Within r²SCAN+rVV10, Li2 P1 Se4 Tl1 (I4̄2m) is found to have a modulus of rigidity of 13.8 GPa, a Young's modulus of 35.9 GPa, a Poisson ratio (ν) of 0.30, a mass density of 4.85 g/cm3, an inverse volume compressibility of 28.6 GPa and a Ranganathan–Ostoja-Starzewski anisotropy index of 0.48.
Al7 Pd16 Zr6 (Fm3̄m) was studied in r2SCAN meta-GGA, where its Zr 4d PDOS at E_F (states/eV/Zr atom) equals 0.90, its Pd 4d PDOS at E_F (states/eV/Pd atom) equals 0.21 and its Al 3p PDOS at E_F (states/eV/Al atom) equals 0.50.
Co1 O24 P6 Sn2 Ti3 (P1) was studied in r²SCAN+U shifted to the HSE06 gap, where its static index of refraction (electronic only) equals 1.89, its ε_∞ equals 3.56, its index of refraction at 589 nm equals 1.95, its Δn (long-wavelength limit) equals 0.031, its double refraction for 589 nm light equals 0.036 and its V_d equals 19.
Cl1 La1 O4 Te1 (C2/m) was studied in r2SCAN meta-GGA, where its shortest Te–O distance equals 1.80 Å, its shortest La–O distance equals 2.42 Å and its shortest La–Cl distance equals 2.86 Å.
Within r2SCAN meta-GGA, Al4 Ir5 Ti1 (P4/mmm) is found to have a cell volume per atom of 14 Å³ per atom.
Within r2SCAN meta-GGA, K3PrTb2O6 (C2/m) is found to have an energy separation between the two highest valence bands of 0.00 eV.
sodium yttrium sulfide (R3̄m) was studied in r²SCAN + spin-orbit coupling, where its spin-orbit split-off energy equals 0.10 eV, its energy separation of the spin-split valence bands equals 0.00 meV, its valence-band spin-splitting strength α_v equals 0.00 eV Å, its energy separation of the spin-split conduction bands equals 0.00 meV and its spin-splitting strength α in the conduction band equals 0.00 eV Å.
Within r²SCAN shifted to the HSE06 gap, Cu2CdGeSe3S (Cm) is found to have a refractive index for 589 nm light polarised at an angle of 3° to the a-axis of 3.27, a refractive index at 589 nm for light polarized along b of 3.31 and a refractive index at 589 nm for light polarized nearly perpendicular to the ab plane of 3.50.
Ta2 W1 Zr1 (P4/mmm) was studied in r2SCAN meta-GGA, where its shortest Ta–W distance equals 2.78 Å and its shortest Zr–Ta distance equals 3.02 Å.
Within r2SCAN meta-GGA, Bi1 Lu1 O4 (C2/c) is found to have a per-atom electron population of the occupied Lu(5d) states of 1.1, a mean energy of the filled lutetium 5d states measured from the valence band edge of -2.69 eV, a per-atom electron population of the occupied Lu(4f) states of 14, a mean energy of the filled lutetium 4f states measured from the valence band edge of -1.68 eV, a per-atom electron population of the occupied Bi(6s) states of 1.0 and a mean energy of the filled bismuth 6s states measured from the valence band edge of -8.72 eV.
Within r²SCAN + spin-orbit coupling, lithium tetrafluoroborate (P3₁21) is found to have an energy separation of the spin-split valence bands of 6 meV and an energy separation of the spin-split conduction bands of 0.00 meV.
Within r2SCAN meta-GGA, La2 Rh1 Zn5 (Cmcm) is found to have an imaginary part of the dielectric constant due to interband transitions at 0.5 eV of 111, an imaginary part of the dielectric constant due to interband transitions at 0.75 eV of 74, an imaginary part of the dielectric constant due to interband transitions at 1 eV of 59, an imaginary part of the dielectric constant due to interband transitions at 1.25 eV of 40, an imaginary part of the dielectric constant due to interband transitions at 1.5 eV of 26 and an imaginary part of the dielectric constant due to interband transitions at 2 eV of 17.